Calculated properties

When La3In2Al2 (C2/m) is calculated with r2SCAN meta-GGA, the La 5d electron count per atom (filled states) is 2.1, the EF-referenced center of mass of the occupied La 5d partial DOS is -1.42 eV, the La 4f electron count per atom (filled states) is 0.1, the EF-referenced center of mass of the occupied La 4f partial DOS is -1.10 eV, the In 5s electron count per atom (filled states) is 1.2 and the EF-referenced center of mass of the occupied In 5s partial DOS is -5.36 eV.